Relaxed structures from a DFT study of a free-standing 1.68 nm thick (100) film of PdSi (Pnma); 24 atomic layers, both faces Si-terminated and cut 0.97 Å above the next Pd layer

They can include metastable forms, forms that only their symmetry keeps from distorting, and reference structures, such as a clean host or a free molecule. Many lattices were held, and may come from another functional.

A film (12 Pd and 12 Si atoms), relaxed in PBEsol:
24
Lattice="3.4497 0 0 0 6.1375 0 0 0 30.9" pbc="T T F"
Si 2.587 0.436 7.658
Pd 2.587 4.315 8.549
Pd 0.862 1.88 8.552
Si 0.862 5.663 9.454
Si 2.587 2.612 10.253
Pd 0.862 1.138 11.335
Pd 2.587 4.968 11.316
Si 0.862 3.494 12.237
Si 2.587 0.462 13.087
Pd 2.587 4.239 14.048
Pd 0.862 1.919 14.107
Si 0.862 5.7 15.028
Si 2.587 2.631 15.872
Pd 2.587 4.988 16.793
Pd 0.862 1.171 16.852
Si 0.862 3.531 17.813
Si 2.587 0.425 18.663
Pd 0.862 1.899 19.584
Pd 2.587 4.207 19.565
Si 0.862 5.681 20.647
Si 2.587 2.594 21.446
Pd 2.587 4.948 22.348
Pd 0.862 1.246 22.351
Si 0.862 3.504 23.242

A film (12 Pd and 12 Si atoms), relaxed in r2SCAN:
24
Lattice="3.4497 0 0 0 6.1375 0 0 0 30.9" pbc="T T F"
Si 2.587 0.418 7.562
Pd 0.862 1.859 8.468
Pd 2.587 4.32 8.494
Si 0.862 5.68 9.38
Si 2.587 2.622 10.212
Pd 0.862 1.145 11.28
Pd 2.587 4.96 11.286
Si 0.862 3.486 12.196
Si 2.587 0.455 13.063
Pd 0.862 1.914 14.08
Pd 2.587 4.252 14.052
Si 0.862 5.713 15.017
Si 2.587 2.645 15.883
Pd 0.862 1.183 16.848
Pd 2.587 4.983 16.82
Si 0.862 3.524 17.837
Si 2.587 0.417 18.704
Pd 0.862 1.891 19.614
Pd 2.587 4.214 19.62
Si 0.862 5.691 20.688
Si 2.587 2.611 21.52
Pd 0.862 1.251 22.406
Pd 2.587 4.927 22.432
Si 0.862 3.486 23.338
